Computed values

Formula & Space group & Case & Functional & Remark & Vacuum work function [eV] \\
\hline
BaSr$_{2}$Zn$_{4}$(100) slab & Immm & 11.0-Å-thick slab & HSE06 & - & 2.86 \\
Ca4PdIn & C2/c & (100) surface, 8.5 Å film & r2SCAN & - & 2.50 \\
Ti$_{4}$Ir$_{3}$(10$\bar{1}$0) slab & P6$_{3}$/m & 12.9-Å-thick slab & optB88-vdW & - & 3.34 \\
Nb$_{3}$Ni$_{2}$(110) slab & I4/mmm & 9.0-Å-thick slab & rev-vdW-DF2 & - & 4.58 \\
Ta$_{4}$VMo & - & film with its surfaces parallel to the (110) planes, ~9 Å thick, outermost V replaced by Nb & TM & - & 4.82 \\
TiV$_{3}$(001) slab & Cmcm & 6.3-Å-thick slab & PBEsol & - & 4.73 \\
Sc4Zr5 & I4/mmm & (110) surface, 6.7 Å film & r2SCAN+D3(BJ)-ATM & - & 3.30 \\
LiCaSn(11$\bar{2}$0) slab & P$\bar{6}$m2 & 7.3-Å-thick slab & r2SCAN & - & 3.47 \\
TaPt$_{2}$(001) slab & Pnma & 17.0-Å-thick slab & mBEEF & - & 4.27 \\
Ru2IrSi3 & P4/mmm & (101) surface, 8.4 Å film & r2SCAN & - & 4.54 \\
RuCuZn$_{2}$(110) slab & Fm$\bar{3}$m & 6.2-Å-thick slab & rev-vdW-DF2 & - & 4.97 \\
ordered ScTe$_{0.5}$Se$_{0.5}$(10$\bar{1}$0) slab & R$\bar{3}$m & 11.4-Å-thick slab & r2SCAN & - & 3.73 \\
Pt$_{2}$In$_{3}$(0001) slab & P$\bar{3}$m1 & 5.5-Å-thick slab & PBEsol & doubtful & 4.33 \\
SrRuGe$_{3}$(100) slab & I4mm & 6.6-Å-thick slab & vdW-DF-cx & - & 3.63 \\
Ta$_{2}$VFe(110) slab & Fm$\bar{3}$m & 4.3-Å-thick slab & MS0 & - & 4.47 \\
CV2 & Pbcn & (001) surface, 7.5 Å film & HSE06 & - & 3.25 \\
Y$_{4}$N$_{3}$(11$\bar{2}$0) slab & R$\bar{3}$m & 3.5-Å-thick slab & PBEsol & - & 2.81 \\
Cr$_{2}$GaC(11$\bar{2}$0) slab & R3m & 4.2-Å-thick slab & r2SCAN & doubtful & 4.25 \\
Heusler TiCu$_{2}$Al(110) slab & - & 4.2-Å-thick slab & HISS & - & 4.18 \\
CaMg$_{2}$Cu$_{4}$ & - & film with its surfaces parallel to the (100) planes, ~13 Å thick, indexed on the ordered crystal's axes & PBEsol & - & 4.05 \\
CrPt$_{3}$(0001) slab & P6$_{3}$/mmc & 11.2-Å-thick slab & PBEsol & - & 5.41 \\
V7Pt & I4/mmm & (100) surface, 6.3 Å film & HSE06 & - & 4.81 \\
Pt$_{2}$SnBi(11$\bar{2}$0) slab & P$\bar{6}$m2 & 10.6-Å-thick slab & optB86b-vdW & - & 4.60 \\
TiNbWAl & P4mm & (110) surface, 9.2 Å film & r2SCAN & - & 4.68 \\
Hf$_{5}$CN$_{4}$(100) slab & C2/m & 4.6-Å-thick slab & HSE06 & - & 4.36 \\
YAuAgIn(110) slab & F$\bar{4}$3m & 9.7-Å-thick slab & LDA & - & 4.13 \\
NbRhNi(100) slab & Amm2 & 5.8-Å-thick slab & LDA & - & 4.67 \\
Pt6Ag5 & C2/m & (100) surface, 22.1 Å film & HSE06 & doubtful: the k-mesh, or the interpolation on it, may be too coarse & 5.27 \\
HfTeSe$_{4}$ & - & Br on the Se site (next to 2 Hf and 1 Te) in a sheet, 1 out of 24 & r2SCAN & doubtful & 4.54 \\
CoAl$_{6}$Ge$_{2}$(10$\bar{1}$0) slab & P$\bar{6}$2m & 23.0-Å-thick slab & LDA & - & 4.18 \\
Fe$_{2}$CoPdNi$_{2}$ & - & film with its surfaces parallel to the (100) planes, roughly 11 angstroms thick, using the ordered phase's crystallographic axes, outermost nickel atoms replaced by manganese & r2SCAN & - & 3.73 \\
HfGe2 & Cmcm & (110) surface, 3.7 Å film & PBEsol & - & 3.47 \\